First-principles data

r²SCAN+U run on Tl6NpCl12 (space group P-1) finished: calculated least direct gap = 1.54 eV, calculated band gap with spin-orbit coupling = 1.52 eV
DFT (r2SCAN) run on CaMg3In9 (space group C2/m) finished: nearest neighbours (Mg–In) = 2.98 Å, nearest neighbours (In–In) = 3.07 Å, nearest neighbours (Ca–In) = 3.59 Å
r²SCAN with spin–orbit coupling run on Rb5SiO4(OH) (space group C2/m) finished: valence spin splitting = 0.00 meV, valence spin splitting coefficient α = 0.00 eV Å, conduction spin splitting = 0.00 meV, conduction spin splitting coefficient α = 0.00 eV Å
r²SCAN shifted to the HSE06 gap run on CeBeSc2N4 (space group Cmcm) finished: refractive index at 589 nm (along a) = 4.04, refractive index at 589 nm (along b) = 4.13, refractive index at 589 nm (along c) = 4.02
DFT (r2SCAN) run on VRhIrZn (space group F-43m) finished: plasma frequency = 2.92 eV, rms Fermi velocity = 2.28 ×10⁵ m/s, resistivity times mean free path = 15.4 ×10⁻¹⁶ Ω m², spin polarisation of current = 84 %
DFT (r2SCAN) run on Be2GeSiP4 (space group I-4) finished: elastic constant (C16) = 0.3 GPa
r²SCAN shifted to the HSE06 gap run on huntite-type YbAl3(BO3)4 finished: refractive index at 589 nm (across c) = 1.72, refractive index at 589 nm (along c) = 1.64
DFT (r2SCAN) run on InHfRuO6 (space group P42nm) finished: energy of formation = -2.1 eV per atom
DFT (r2SCAN) run on Ta2IrB2 (space group Immm) finished: colour CIELAB (L*) = 79, colour CIELAB (a*) = -1, colour CIELAB (b*) = 5, colour CIELAB (C*) = 5
hybrid DFT (HSE06) run on Na3LiCe3S8 (space group R-3m) finished: calculated least direct gap = 1.82 eV, calculated band gap with spin-orbit coupling = 1.66 eV, calculated least direct gap with spin-orbit coupling = 1.71 eV
DFT (r2SCAN) run on MoMn5 (space group F-43m) finished: largest spin moment within a sphere = 3.71 μB
r²SCAN+rVV10 run on NaNiPaTe3 (space group P21/m) finished: net moment = 0.0 μB per atom
r²SCAN with spin–orbit coupling run on BaGeTeO6 (space group P312) finished: valence spin splitting = 25 meV, conduction spin splitting = 0.00 meV
DFT (r2SCAN) run on CeAgSn (space group P63mc) finished: elastic constant (C11) = 134 GPa, elastic constant (C12) = 55.8 GPa, elastic constant (C13) = 40.6 GPa, elastic constant (C33) = 83.5 GPa, elastic constant (C44) = 48.0 GPa
r²SCAN+U run on Cs2MnSn3O8 (space group R3m) finished: mean Bader charge (Cs) = 0.87 e, mean Bader charge (Mn) = 1.51 e, mean Bader charge (Sn) = 2.49 e, mean Bader charge (O) = -1.34 e
DFT (r2SCAN) run on La2ZnGe6 (space group Cmce) finished: states at the Fermi level per eV per atom of its element (La 5d) = 0.50, states at the Fermi level per eV per atom of its element (La 4f) = 0.11, states at the Fermi level per eV per atom of its element (Zn 3d) = 0.014, states at the Fermi level per eV per atom of its element (Ge 4s) = 0.037, states at the Fermi level per eV per atom of its element (Ge 4p) = 0.23
DFT (r2SCAN) run on PdAu2Zn (space group P4/mmm) finished: mean interband ε2 from 800 to 2500 nm = 40
DFT (r2SCAN) run on La3IrGe3 (space group C2/m) finished: net moment = 0.1 μB per atom
DFT (r2SCAN) run on CePt2Al2 (space group P4/nmm) finished: resistivity times mean free path along worst axis = 34.9 ×10⁻¹⁶ Ω m²
r²SCAN+U+rVV10 run on Cs2CrCl2F4 (space group I4/mmm) finished: magnetisation = 0.12 T
DFT (r2SCAN) run on Y3TaRu4 (space group P4/mmm) finished: field gradient Vzz (Ta) = 2.39 ×10²¹ V/m², field gradient's asymmetry (Ta) = 0.00, quadrupole coupling size (Ta) = 183 MHz, highest NQR line (Ta) = 39.2 MHz
DFT (r2SCAN) run on LiZrNiAl (space group F-43m) finished: mean Bader charge (Li) = 0.81 e, mean Bader charge (Zr) = 1.27 e, mean Bader charge (Ni) = -2.34 e, mean Bader charge (Al) = 0.26 e
DFT (r2SCAN) run on HfPt2Zn (space group Pmmn) finished: nearest neighbours (Hf–Pt) = 2.73 Å, nearest neighbours (Pt–Zn) = 2.73 Å
hybrid DFT (HSE06) run on Ba2CuZnO2Se2 (space group P3m1) finished: sizes of the largest moments within atomic spheres (Cu) = 0.59 μB, sizes of the largest moments within atomic spheres (O) = 0.17 μB